Calculated properties

Formula; Symmetry; Case; Functional; Cubic anharmonicity of the forces at classical thermal amplitudes as a percentage of the harmonic term; Four-phonon percentage of the total scattering rate of heat-carrying phonons; Percent of lattice heat conduction due to interband phonon tunneling
RhEuSr3O6; R-3c; T/K = 600; r2SCAN meta-GGA; 21; 9; 21